First-principles data

According to RPBE, alpha-samarium (R-3m, no. 166) (remark: 4f moments left out) has a spin moment of samarium of 0.00 μ_B. As measured, it has an ordered moment of 0.1 μB (rhombohedral, for Sm).
According to r2SCAN+U, NaCl-type samarium monotelluride (explicit 4f valence electrons) has a spin moment of samarium of 5.95 μ_B.